Simulation summary

Formula; Space group; Case; Method; Remark; Result
orthorhombic RuAl2; Fddd; -; hybrid DFT (HSE06); -; volume 13.6 Å³/atom
monoclinic Cu6V2S4TeSe3; Cm; +0.5% (001) biaxial strain; DFT (r2SCAN); doubtful; mean electron mass 1.60 m_e